Computed values

Within DFT (r2SCAN), Ba3Sr3Mg3ZnHg2N3 (Pmmm) is found to have a formation enthalpy of -0.5 eV atom⁻¹.
Within MACE-MPA-0 (machine-learned potential), Cu9CoSb2 (P-3m1) is found to have a formation enthalpy of 0.1 eV atom⁻¹.